Relaxed structures from a DFT study of B on Si's site next to O on N's site in Si3N4 (P63/m)

They can include metastable forms and reference structures, such as a clean host or a free molecule. Learned potentials proposed many of the starting structures, and made any amorphous part.

A periodic cell (BN95OSi71, charge -2), relaxed in HSE06:
168
Lattice="0 -13.173 0 11.4082 -6.5865 0 -3.8027 6.5865 11.6245" pbc="T T T"
B 2.432 -1.285 0.514
N 1.116 -2.186 0.647
N 3.739 -2.178 0.601
N 8.619 -15.337 0.725
Si 5.322 -14.707 0.706
Si 10.044 -14.341 0.73
N 5.261 -12.975 0.73
N 8.991 -11.188 0.718
Si 7.4 -10.49 0.724
N 0.015 -8.808 0.737
N 4.816 -8.803 0.74
N 7.607 -8.771 0.735
Si 1.599 -8.112 0.738
Si 9.211 -8.1 0.724
N 1.409 -6.381 0.731
N 9.013 -6.373 0.736
N 5.158 -4.598 0.728
Si 3.563 -3.863 0.701
N 1.379 -11.347 0.834
Si -0.149 -10.554 0.773
Si 6.203 -7.752 0.75
O 2.445 -13.627 1.683
Si 0.31 -2.598 2.128
N 10.371 -17.559 2.208
Si 7.792 -15.834 2.168
N 6.199 -15.157 2.159
N 10.004 -13.347 2.165
Si 5.207 -12.021 2.178
Si 9.848 -11.608 2.173
N 3.797 -11.046 2.189
N 6.606 -10.986 2.18
Si 3.989 -9.337 2.187
N 2.436 -8.553 2.187
N 10.07 -8.536 2.16
N 6.167 -6.781 2.191
Si 1.393 -5.403 2.175
Si 8.981 -5.413 2.186
Si 5.983 -5.044 2.184
N 2.782 -4.37 2.173
N 7.589 -4.383 2.181
N 0.028 -4.339 2.17
Si 2.254 -11.962 2.368
N 8.601 -15.315 3.62
Si 5.388 -14.674 3.621
Si 10.008 -14.286 3.625
N 5.289 -12.95 3.64
N 9 -11.173 3.633
Si 7.406 -10.485 3.636
N 4.825 -8.79 3.627
N 7.618 -8.766 3.628
N -0.026 -8.731 3.634
Si 1.586 -8.099 3.629
Si 9.222 -8.095 3.616
Si 6.214 -7.746 3.63
N 1.42 -6.361 3.626
N 9.01 -6.37 3.634
N 5.148 -4.566 3.633
Si 3.563 -3.791 3.616
N 3.778 -2.074 3.604
N 1.057 -2.033 3.595
Si 2.452 -0.837 3.562
N 1.345 -11.103 3.692
Si -0.22 -10.453 3.656
Si 0.266 -2.607 5.04
Si 5.189 -12.007 5.088
Si 2.199 -11.676 5.086
N 3.804 -10.979 5.1
N 6.602 -10.984 5.096
Si 4.01 -9.271 5.081
N 2.437 -8.533 5.081
N -1.419 -6.756 5.085
N 6.176 -6.786 5.079
Si 1.393 -5.4 5.072
Si 8.979 -5.42 5.086
Si 5.99 -5.053 5.072
Si -1.568 -5.023 5.094
N 2.781 -4.358 5.075
N 7.59 -4.387 5.075
N 0.024 -4.343 5.062
Si 7.805 -2.668 5.072
N -1.355 -1.951 5.077
N 6.217 -1.976 5.083
N -1.049 2.209 5.104
N 2.376 -0.198 5.243
N 8.617 -15.342 6.521
N 5.236 -12.961 6.545
Si -0.204 -10.491 6.544
N -0.002 -8.768 6.521
N 4.827 -8.767 6.536
N 7.612 -8.775 6.535
Si 1.593 -8.096 6.528
Si 9.21 -8.106 6.53
Si -1.386 -7.731 6.526
Si 6.224 -7.741 6.532
N 1.417 -6.364 6.525
N 9.011 -6.382 6.533
N 5.165 -4.628 6.538
Si 3.588 -3.901 6.539
Si 5.391 -1.515 6.537
N 1.38 -11.179 6.568
N 8.998 -11.184 6.561
Si 7.406 -10.493 6.553
N 1.021 -2.192 6.558
N 3.809 -2.196 6.575
Si 2.416 -1.164 6.604
Si 5.194 -12.017 8
N 3.809 -10.983 8.001
N 6.603 -11 8.009
Si 4.014 -9.266 7.987
N 2.438 -8.546 7.979
N -1.413 -6.803 7.983
N 6.196 -6.802 7.992
Si 1.382 -5.436 7.994
Si -1.593 -5.083 8.029
Si 6.008 -5.076 7.986
N -0.003 -4.406 8.004
N 2.782 -4.411 7.993
N 7.598 -4.402 7.971
Si 0.209 -2.692 7.996
Si 7.812 -2.684 7.974
N -1.373 -1.975 7.992
N 6.228 -1.974 7.99
Si -2.424 1.148 7.988
Si 2.211 1.51 8.003
N -1.021 2.162 7.989
N 2.389 -0.216 8.059
N 0.01 -8.809 9.383
N 4.821 -8.767 9.444
N 7.612 -8.8 9.448
Si 1.589 -8.121 9.436
Si -1.378 -7.773 9.434
Si 6.232 -7.757 9.446
N 1.423 -6.391 9.44
N 5.172 -4.63 9.441
Si 3.588 -3.915 9.449
Si -2.207 -1.532 9.45
Si 5.399 -1.523 9.45
N -2.403 0.191 9.438
Si -0.208 2.659 9.44
N -2.781 4.376 9.408
Si 7.419 -10.525 9.478
N -2.42 -4.667 9.5
N 1.014 -2.208 9.464
N 3.803 -2.199 9.467
Si 2.409 -1.169 9.488
N 5.221 0.206 9.454
N 1.381 1.964 9.457
Si 5.195 -12.011 10.91
N 3.804 -10.979 10.905
N 6.605 -11.005 10.929
Si 4.004 -9.257 10.899
N 2.419 -8.566 10.889
N -1.397 -6.911 10.889
N 6.206 -6.803 10.897
Si 1.375 -5.451 10.907
Si 6.02 -5.072 10.893
N -0.021 -4.438 10.916
N 2.781 -4.413 10.899
N 7.604 -4.401 10.877
Si 0.197 -2.726 10.913
N -1.372 -1.978 10.905
N 6.243 -1.972 10.894
N 2.373 -0.211 10.931
Si -2.426 1.146 10.893
Si 2.204 1.522 10.915
N -1.018 2.143 10.879
Si -3.559 3.912 10.89
Si -1.602 -5.205 10.99

A periodic cell (BN95OSi71), relaxed in HSE06:
168
Lattice="0 -13.173 0 11.4082 -6.5865 0 -3.8027 6.5865 11.6245" pbc="T T T"
N 8.632 -15.347 0.731
Si 5.421 -14.714 0.727
Si 10.027 -14.311 0.734
N 5.199 -13 0.726
N 8.983 -11.199 0.731
N 1.366 -11.144 0.726
Si -0.223 -10.472 0.728
Si 7.392 -10.506 0.727
N -0.003 -8.76 0.73
N 4.82 -8.782 0.722
N 7.6 -8.79 0.722
Si 1.597 -8.103 0.726
Si 9.188 -8.109 0.726
Si 6.218 -7.752 0.718
N 1.423 -6.374 0.726
N 9.017 -6.382 0.727
N 5.189 -4.679 0.722
Si 3.633 -3.935 0.724
O 3.975 -2.328 0.727
N 1.019 -2.06 0.726
B 1.876 -0.866 0.726
N 2.237 -13.408 2.041
N 10.385 -17.573 2.18
Si 7.828 -15.85 2.187
N 6.248 -15.139 2.186
N 10.004 -13.368 2.194
Si 5.178 -12.034 2.172
Si 2.191 -11.665 2.152
Si 9.825 -11.641 2.184
N 3.792 -11.001 2.175
N 6.584 -11.013 2.178
Si 4.009 -9.28 2.178
N 2.433 -8.554 2.179
N 10.025 -8.557 2.177
N 6.2 -6.807 2.179
Si 1.39 -5.418 2.172
Si 8.99 -5.433 2.181
Si 6.023 -5.084 2.18
N 0.011 -4.371 2.157
N 2.792 -4.388 2.164
N 7.609 -4.394 2.183
Si 0.214 -2.652 2.167
Si 2.389 -1.154 3.535
N 8.631 -15.346 3.641
Si 5.392 -14.692 3.628
N 5.199 -12.969 3.631
N 1.374 -11.202 3.617
N 8.985 -11.204 3.64
Si -0.209 -10.493 3.631
Si 7.394 -10.508 3.633
N 0.005 -8.776 3.64
N 4.82 -8.776 3.631
N 7.604 -8.791 3.632
Si 1.597 -8.1 3.63
Si 9.193 -8.109 3.633
Si 6.222 -7.753 3.632
N 1.417 -6.371 3.624
N 9.017 -6.382 3.635
N 5.179 -4.614 3.627
Si 3.595 -3.897 3.621
N 1.009 -2.186 3.623
N 3.795 -2.178 3.573
Si 10.032 -14.321 3.651
N 2.388 -0.213 5.023
Si 5.179 -12.019 5.084
Si 2.208 -11.66 5.066
N 3.799 -10.979 5.085
N 6.588 -11.005 5.088
Si 4.011 -9.264 5.087
N 2.428 -8.551 5.086
N -1.406 -6.794 5.114
N 6.194 -6.795 5.082
Si 1.384 -5.426 5.081
Si 8.988 -5.429 5.087
Si -1.591 -5.07 5.098
Si 6.013 -5.067 5.083
N -0.001 -4.392 5.081
N 2.787 -4.402 5.075
N 7.606 -4.389 5.089
Si 0.207 -2.677 5.077
Si 7.818 -2.671 5.092
N -1.378 -1.971 5.085
N 6.228 -1.97 5.082
N -1.018 2.182 5.086
N 5.209 -12.967 6.538
N 1.374 -11.211 6.525
Si -0.208 -10.496 6.54
Si 7.396 -10.501 6.542
N 4.819 -8.762 6.54
N 7.605 -8.783 6.538
Si 1.593 -8.103 6.541
Si 9.197 -8.104 6.539
Si 6.223 -7.742 6.538
N 1.411 -6.377 6.535
N 9.019 -6.377 6.542
N 5.177 -4.617 6.538
Si 3.592 -3.911 6.533
N 1.017 -2.175 6.526
N 3.801 -2.194 6.517
Si 5.393 -1.519 6.536
Si 2.42 -1.152 6.496
N 8.622 -15.343 6.55
N 8.98 -11.21 6.553
N 0.002 -8.78 6.56
Si -1.38 -7.738 6.582
Si 5.183 -12.018 7.992
N 3.801 -10.978 7.992
N 6.587 -10.996 7.996
Si 4.013 -9.261 7.995
N 2.425 -8.557 7.996
N 6.197 -6.791 7.991
Si 1.377 -5.43 7.991
Si -1.593 -5.073 8.012
Si 6.014 -5.066 7.992
N -0.003 -4.391 7.988
N 2.786 -4.416 7.988
N 7.605 -4.391 7.997
Si 0.21 -2.675 7.982
Si 7.813 -2.675 7.998
N -1.373 -1.964 7.991
N 6.227 -1.972 7.99
N 2.391 -0.212 7.966
Si -2.417 1.161 7.995
Si 2.21 1.516 7.981
N -1.016 2.187 7.998
N -1.412 -6.799 8.055
Si 7.396 -10.494 9.449
N 4.828 -8.762 9.445
N 7.61 -8.776 9.447
Si 6.228 -7.736 9.448
N 1.398 -6.382 9.445
N 5.182 -4.614 9.448
Si 3.591 -3.919 9.445
N 1.018 -2.188 9.438
N 3.801 -2.203 9.434
Si -2.206 -1.513 9.447
Si 5.39 -1.523 9.443
Si 2.42 -1.165 9.424
N 5.213 0.204 9.445
N 1.375 1.97 9.439
N -0.008 -8.764 9.504
Si 1.589 -8.104 9.45
Si -1.413 -7.741 9.543
N -2.428 -4.616 9.46
N -2.385 0.216 9.452
Si -0.207 2.689 9.452
N -2.794 4.401 9.453
Si 5.187 -12.02 10.898
N 3.806 -10.981 10.896
N 6.582 -10.988 10.9
Si 4.025 -9.265 10.899
N 2.445 -8.552 10.893
N 6.2 -6.78 10.9
Si 1.375 -5.447 10.904
Si -1.611 -5.078 10.925
Si 6.022 -5.054 10.903
N -0.01 -4.414 10.899
N 2.781 -4.425 10.899
N 7.617 -4.371 10.921
Si 0.207 -2.692 10.892
Si 7.819 -2.651 10.909
N -1.369 -1.967 10.897
N 6.222 -1.971 10.898
N 2.398 -0.222 10.881
Si -2.413 1.169 10.904
Si 2.22 1.502 10.887
N -1.011 2.198 10.909
N -1.565 -6.821 11.036

A periodic cell (BN95OSi71), relaxed in HSE06:
168
Lattice="0 -13.173 0 11.4082 -6.5865 0 -3.8027 6.5865 11.6245" pbc="T T T"
N 8.631 -15.293 0.701
Si 5.382 -14.698 0.728
Si 10.035 -14.242 0.678
N 5.203 -12.973 0.74
N 1.368 -11.182 0.723
Si -0.221 -10.468 0.72
N 4.828 -8.767 0.728
N 7.609 -8.78 0.736
N -0.015 -8.746 0.705
Si 1.59 -8.104 0.723
Si 9.2 -8.095 0.725
Si 6.228 -7.737 0.725
N 1.404 -6.38 0.732
N 9.015 -6.372 0.724
N 5.165 -4.623 0.719
Si 3.575 -3.919 0.726
N 1.007 -2.225 0.703
N 3.788 -2.202 0.725
Si 2.398 -1.172 0.715
Si 7.378 -10.485 0.782
O 8.902 -11.122 0.932
N 10.385 -17.564 2.173
Si 7.826 -15.823 2.158
N 6.228 -15.143 2.176
N 2.364 -13.386 2.168
N 9.979 -13.343 2.164
Si 5.164 -12.023 2.193
Si 2.194 -11.654 2.175
Si 9.801 -11.628 2.213
N 3.787 -10.981 2.182
N 6.557 -10.991 2.213
Si 4.01 -9.265 2.179
N 2.426 -8.552 2.177
N 10.033 -8.548 2.178
N 6.2 -6.783 2.175
Si 1.368 -5.429 2.182
Si 8.986 -5.418 2.174
Si 6.015 -5.055 2.172
N -0.02 -4.386 2.162
N 2.774 -4.413 2.187
N 7.608 -4.371 2.16
Si 0.205 -2.673 2.173
N 8.624 -15.332 3.619
Si 5.393 -14.697 3.633
Si 10.025 -14.311 3.617
N 5.2 -12.972 3.642
N 1.367 -11.202 3.633
Si -0.215 -10.486 3.628
N -0.003 -8.768 3.618
N 4.819 -8.76 3.63
N 7.604 -8.778 3.634
Si 1.591 -8.099 3.631
Si 9.197 -8.101 3.631
Si 6.223 -7.737 3.626
N 1.403 -6.374 3.637
N 9.019 -6.374 3.625
N 5.179 -4.613 3.629
Si 3.589 -3.914 3.639
N 1.019 -2.183 3.627
N 3.8 -2.197 3.63
Si 2.418 -1.157 3.627
N 8.976 -11.194 3.668
Si 7.387 -10.494 3.657
Si 5.179 -12.021 5.094
Si 2.208 -11.656 5.084
N 3.799 -10.978 5.085
N 6.583 -11.001 5.103
Si 4.011 -9.261 5.083
N 2.426 -8.553 5.083
N -1.404 -6.789 5.083
N 6.198 -6.79 5.078
Si 1.386 -5.43 5.097
Si 8.993 -5.429 5.08
Si -1.587 -5.065 5.105
Si 6.021 -5.063 5.079
N 0.005 -4.391 5.089
N 2.793 -4.414 5.102
N 7.612 -4.388 5.069
Si 0.214 -2.676 5.084
Si 7.821 -2.671 5.073
N -1.369 -1.969 5.081
N 6.234 -1.97 5.083
N 2.392 -0.209 5.082
N -1.017 2.185 5.083
N 8.629 -15.346 6.528
N 5.21 -12.97 6.544
N 1.376 -11.212 6.54
Si -0.204 -10.497 6.537
N 0.004 -8.78 6.536
N 4.821 -8.763 6.535
N 7.612 -8.788 6.534
Si 1.595 -8.104 6.541
Si 9.203 -8.111 6.535
Si -1.377 -7.741 6.536
Si 6.23 -7.748 6.525
N 9.028 -6.386 6.528
N 5.197 -4.608 6.537
N 1.026 -2.181 6.539
N 3.808 -2.2 6.543
Si 5.399 -1.523 6.54
Si 2.429 -1.159 6.538
N 8.989 -11.203 6.556
Si 7.4 -10.503 6.55
N 1.42 -6.378 6.55
Si 3.608 -3.918 6.559
Si 5.183 -12.02 7.996
N 3.802 -10.978 7.996
N 6.588 -10.999 7.999
Si 4.013 -9.26 7.99
N 2.424 -8.561 7.994
N -1.417 -6.799 7.998
N 6.209 -6.794 7.965
Si 1.415 -5.432 8.011
Si -1.577 -5.069 8.004
Si 6.043 -5.07 7.979
N 0.022 -4.397 7.998
N 2.85 -4.449 8.034
N 7.632 -4.396 7.958
Si 0.22 -2.679 7.994
Si 7.824 -2.681 7.979
N -1.369 -1.977 7.99
N 6.241 -1.971 7.989
N 2.41 -0.218 7.997
Si -2.405 1.148 7.981
Si 2.211 1.51 7.996
N -1.009 2.172 7.987
Si 7.397 -10.489 9.447
N -0.009 -8.786 9.449
N 7.598 -8.77 9.446
N 4.818 -8.745 9.44
Si 1.585 -8.112 9.448
Si -1.398 -7.753 9.449
Si 6.217 -7.715 9.431
N -2.418 -4.603 9.45
N 1.03 -2.183 9.447
Si -2.21 -1.524 9.441
Si 5.404 -1.527 9.446
Si 2.448 -1.184 9.446
N -2.384 0.201 9.436
N 5.21 0.201 9.447
N 1.366 1.961 9.447
Si -0.22 2.669 9.448
N -2.792 4.379 9.447
N 1.419 -6.385 9.46
N 5.307 -4.662 9.498
Si 3.702 -3.977 9.497
N 3.829 -2.237 9.457
B 6.276 -5.2 10.537
N 6.217 -6.676 10.841
Si 5.182 -12.013 10.894
N 3.802 -10.968 10.896
N 6.583 -10.987 10.895
Si 4.012 -9.247 10.892
N 2.417 -8.563 10.9
N -1.43 -6.794 10.898
Si 1.405 -5.437 10.913
Si -1.586 -5.063 10.903
N 2.851 -4.46 10.941
N 7.507 -4.469 10.851
N 0.017 -4.396 10.905
Si 0.216 -2.676 10.898
Si 7.772 -2.732 10.881
N -1.371 -1.97 10.897
N 6.228 -1.964 10.903
N 2.41 -0.212 10.892
Si -2.452 1.137 10.896
Si 2.212 1.517 10.895
N -1.055 2.176 10.898

A periodic cell (BN95OSi71, charge -1, net moment 1 μB), relaxed in HSE06:
168
Lattice="0 -13.173 0 11.4082 -6.5865 0 -3.8027 6.5865 11.6245" pbc="T T T"
N 8.629 -15.35 0.73
Si 5.413 -14.715 0.727
Si 10.025 -14.316 0.734
N 5.209 -12.999 0.726
N 8.98 -11.205 0.73
N 1.409 -11.072 0.725
Si -0.205 -10.482 0.727
Si 7.392 -10.505 0.726
N -0.006 -8.762 0.728
N 4.823 -8.779 0.721
N 7.607 -8.79 0.722
Si 1.597 -8.111 0.724
Si 9.205 -8.107 0.725
Si 6.226 -7.754 0.717
N 1.419 -6.38 0.724
N 8.999 -6.382 0.726
N 5.188 -4.685 0.721
Si 3.624 -3.93 0.723
O 3.988 -2.34 0.726
N 1.042 -2.149 0.725
B 1.569 -0.716 0.725
N 2.225 -13.381 2.074
Si 0.223 -2.664 2.147
N 10.391 -17.572 2.18
Si 7.826 -15.852 2.187
N 6.25 -15.138 2.187
N 9.994 -13.372 2.192
Si 5.171 -12.037 2.173
Si 2.186 -11.669 2.157
Si 9.824 -11.645 2.183
N 3.795 -10.997 2.183
N 6.582 -11.011 2.178
Si 4.011 -9.281 2.176
N 10.024 -8.569 2.18
N 2.44 -8.542 2.181
N 6.203 -6.809 2.179
Si 1.39 -5.423 2.171
Si 8.998 -5.434 2.177
Si 6.024 -5.085 2.177
N 0.008 -4.388 2.166
N 2.802 -4.409 2.169
N 7.613 -4.396 2.184
Si 2.393 -1.139 3.512
N 8.631 -15.349 3.643
Si 5.39 -14.695 3.628
Si 10.03 -14.321 3.65
N 5.215 -12.97 3.635
N 1.383 -11.167 3.63
N 8.982 -11.208 3.639
Si -0.204 -10.488 3.632
Si 7.393 -10.508 3.631
N 0.004 -8.77 3.639
N 4.822 -8.774 3.631
N 7.605 -8.791 3.635
Si 1.598 -8.101 3.63
Si 9.199 -8.112 3.627
Si 6.225 -7.754 3.631
N 1.416 -6.374 3.627
N 9.019 -6.382 3.633
N 5.182 -4.616 3.627
Si 3.596 -3.897 3.62
N 1.018 -2.197 3.615
N 3.798 -2.183 3.582
N 2.386 -0.212 5.027
Si 5.182 -12.02 5.085
Si 2.209 -11.661 5.064
N 3.803 -10.98 5.09
N 6.589 -11.002 5.088
Si 4.013 -9.266 5.085
N 2.433 -8.549 5.087
N -1.408 -6.795 5.113
N 6.195 -6.795 5.083
Si 1.384 -5.427 5.08
Si 8.991 -5.429 5.084
Si -1.59 -5.069 5.096
Si 6.015 -5.067 5.082
N 0 -4.393 5.082
N 2.789 -4.407 5.077
N 7.608 -4.391 5.089
Si 0.216 -2.676 5.065
Si 7.82 -2.672 5.095
N -1.374 -1.971 5.082
N 6.23 -1.973 5.084
N -1.017 2.182 5.086
N 5.215 -12.968 6.54
N 1.377 -11.209 6.528
N 8.982 -11.208 6.549
Si -0.206 -10.496 6.539
Si 7.399 -10.501 6.541
N 4.822 -8.763 6.539
N 7.608 -8.782 6.538
Si 1.594 -8.104 6.541
Si 9.202 -8.104 6.535
Si 6.226 -7.743 6.538
N 1.414 -6.379 6.535
N 9.019 -6.377 6.538
N 5.178 -4.617 6.536
Si 3.592 -3.909 6.532
N 1.02 -2.178 6.522
N 3.804 -2.194 6.519
Si 5.396 -1.522 6.538
Si 2.42 -1.151 6.491
N 8.624 -15.347 6.552
N 0.003 -8.779 6.556
Si -1.381 -7.737 6.584
Si 5.187 -12.019 7.994
N 3.804 -10.98 7.991
N 6.587 -10.993 7.994
Si 4.014 -9.263 7.994
N 2.427 -8.558 7.995
N -1.415 -6.798 8.048
N 6.195 -6.791 7.99
Si 1.379 -5.432 7.99
Si -1.593 -5.073 8.011
Si 6.015 -5.064 7.991
N 0 -4.392 7.983
N 2.787 -4.414 7.986
N 7.606 -4.392 7.992
Si 0.213 -2.677 7.978
Si 7.821 -2.674 8.009
N -1.368 -1.961 7.986
N 6.23 -1.974 7.991
N 2.393 -0.213 7.965
Si -2.417 1.16 7.994
Si 2.212 1.514 7.981
N -1.013 2.181 7.994
Si 7.401 -10.489 9.447
N 4.828 -8.764 9.444
N 7.609 -8.77 9.444
Si 6.226 -7.736 9.448
N 1.413 -6.383 9.44
N -2.42 -4.58 9.446
N 5.179 -4.619 9.445
Si 3.589 -3.92 9.445
N 1.02 -2.187 9.434
N 3.803 -2.204 9.431
Si -2.203 -1.514 9.443
Si 5.395 -1.526 9.447
Si 2.422 -1.166 9.422
N -2.387 0.213 9.446
N 5.216 0.203 9.444
N 1.38 1.967 9.438
N -0.004 -8.77 9.494
Si 1.587 -8.107 9.45
Si -0.205 2.689 9.451
N -2.786 4.391 9.459
Si -1.409 -7.725 9.564
Si 5.195 -12.021 10.9
N 3.809 -10.983 10.894
N 6.588 -10.986 10.899
Si 4.023 -9.267 10.898
N 2.446 -8.552 10.892
N 6.19 -6.785 10.9
Si 1.368 -5.45 10.903
Si -1.616 -5.082 10.919
Si 6.021 -5.057 10.902
N -0.007 -4.41 10.89
N 2.779 -4.424 10.898
N 7.613 -4.387 10.91
Si 0.209 -2.694 10.89
Si 7.829 -2.664 10.927
N -1.362 -1.955 10.892
N 6.221 -1.983 10.894
N 2.4 -0.224 10.879
Si -2.412 1.164 10.903
Si 2.221 1.5 10.889
N -1.001 2.178 10.902
N -1.577 -6.794 11.001

A periodic cell (BN95OSi71, charge -1, net moment 1 μB), relaxed in HSE06:
168
Lattice="0 -13.173 0 11.4082 -6.5865 0 -3.8027 6.5865 11.6245" pbc="T T T"
B 2.406 -1.254 0.573
N 8.619 -15.333 0.725
Si 5.318 -14.695 0.714
Si 10.038 -14.33 0.729
N 5.245 -12.964 0.73
N 8.99 -11.192 0.723
Si -0.182 -10.525 0.745
Si 7.402 -10.49 0.724
N 0.01 -8.796 0.73
N 4.82 -8.793 0.731
N 7.608 -8.772 0.731
Si 1.598 -8.108 0.73
Si 9.208 -8.099 0.723
Si 6.211 -7.745 0.738
N 1.414 -6.379 0.729
N 9.006 -6.373 0.728
N 5.153 -4.574 0.724
Si 3.554 -3.841 0.713
N 1.11 -2.149 0.679
N 3.706 -2.132 0.675
N 1.377 -11.283 0.779
O 2.367 -13.533 1.853
Si 0.287 -2.616 2.134
N 10.373 -17.57 2.185
Si 7.797 -15.833 2.169
N 6.202 -15.151 2.16
N 10.015 -13.359 2.176
Si 5.214 -12.022 2.177
Si 2.236 -11.81 2.235
Si 9.843 -11.622 2.177
N 3.801 -11.03 2.177
N 6.602 -10.985 2.181
Si 4.002 -9.307 2.18
N 2.433 -8.563 2.182
N 10.065 -8.538 2.163
N 6.17 -6.779 2.181
Si 1.39 -5.411 2.175
Si 8.973 -5.419 2.178
Si 5.987 -5.043 2.175
N 2.78 -4.38 2.178
N 7.59 -4.38 2.177
N 0.024 -4.349 2.171
N 8.612 -15.326 3.623
Si 5.401 -14.683 3.624
Si 10.026 -14.31 3.631
N 5.261 -12.958 3.634
N 1.342 -11.235 3.635
N 8.996 -11.185 3.634
Si -0.219 -10.49 3.634
Si 7.407 -10.487 3.635
N -0.004 -8.77 3.632
N 4.827 -8.784 3.625
N 7.617 -8.769 3.625
Si 1.593 -8.1 3.628
Si 9.218 -8.098 3.617
Si 6.22 -7.741 3.626
N 1.419 -6.37 3.627
N 9.011 -6.373 3.628
N 5.161 -4.585 3.634
Si 3.577 -3.847 3.622
N 1.05 -2.074 3.604
N 3.796 -2.127 3.61
Si 2.459 -0.994 3.593
Si 5.192 -12.012 5.086
Si 2.214 -11.685 5.079
N 3.804 -10.982 5.083
N 6.599 -10.989 5.09
Si 4.015 -9.27 5.081
N 2.433 -8.553 5.079
N -1.403 -6.775 5.09
N 6.185 -6.789 5.079
Si 1.391 -5.413 5.077
Si 8.983 -5.427 5.083
Si 6.003 -5.059 5.077
Si -1.572 -5.044 5.091
N 0.019 -4.36 5.065
N 2.785 -4.379 5.079
N 7.6 -4.388 5.078
Si 7.815 -2.67 5.079
Si 0.248 -2.632 5.055
N -1.358 -1.955 5.076
N 6.227 -1.974 5.084
N -1.031 2.189 5.089
N 2.385 -0.215 5.183
N 8.624 -15.344 6.531
N 5.227 -12.964 6.54
N 1.382 -11.195 6.541
Si -0.203 -10.497 6.537
Si 7.406 -10.497 6.546
N 0.003 -8.778 6.529
N 4.826 -8.766 6.535
N 7.613 -8.779 6.532
Si 1.595 -8.103 6.532
Si 9.208 -8.107 6.531
Si -1.379 -7.737 6.543
Si 6.227 -7.742 6.533
N 1.419 -6.373 6.528
N 9.014 -6.382 6.534
N 5.174 -4.625 6.538
Si 3.594 -3.908 6.54
N 1.022 -2.189 6.55
Si 5.397 -1.518 6.539
N 8.995 -11.198 6.552
N 3.812 -2.199 6.56
Si 2.422 -1.169 6.584
Si 5.191 -12.017 7.995
N 3.807 -10.98 7.992
N 6.599 -10.999 8
Si 4.015 -9.263 7.99
N 2.434 -8.552 7.984
N -1.403 -6.803 8.003
N 6.199 -6.799 7.991
Si 1.385 -5.436 7.992
Si -1.589 -5.083 8.015
Si 6.014 -5.072 7.989
N 0 -4.402 7.997
N 2.787 -4.412 7.993
N 7.605 -4.397 7.981
Si 0.211 -2.688 7.994
Si 7.819 -2.678 7.986
N -1.372 -1.974 7.991
N 6.233 -1.97 7.992
N 2.391 -0.212 8.031
Si -2.421 1.151 7.988
Si 2.212 1.514 7.993
N -1.016 2.166 7.985
N 0.008 -8.798 9.413
N 4.816 -8.759 9.447
N 7.611 -8.795 9.445
Si 1.589 -8.115 9.44
Si 6.23 -7.75 9.446
N 1.421 -6.387 9.442
N 5.179 -4.621 9.443
Si 3.593 -3.911 9.448
Si -2.208 -1.525 9.446
N -2.396 0.2 9.442
N 5.215 0.208 9.449
N 1.376 1.967 9.444
Si -0.21 2.668 9.439
N -2.778 4.393 9.426
Si 7.413 -10.517 9.462
Si -1.375 -7.76 9.469
N -2.423 -4.661 9.48
N 1.018 -2.197 9.455
N 3.805 -2.194 9.461
Si 5.401 -1.52 9.45
Si 2.414 -1.16 9.473
Si 5.183 -12.01 10.902
N 3.798 -10.972 10.901
N 6.595 -11.001 10.912
Si 3.998 -9.251 10.902
N 2.407 -8.564 10.9
N -1.406 -6.889 10.946
N 6.209 -6.793 10.897
Si 1.38 -5.442 10.902
Si -1.596 -5.175 10.949
Si 6.025 -5.062 10.896
N -0.016 -4.426 10.905
N 2.784 -4.41 10.899
N 7.611 -4.385 10.895
Si 0.201 -2.711 10.903
N -1.372 -1.975 10.9
N 6.245 -1.965 10.898
N 2.372 -0.201 10.919
Si -2.421 1.156 10.895
Si 2.197 1.532 10.908
N -1.021 2.169 10.886
Si -3.556 3.928 10.904
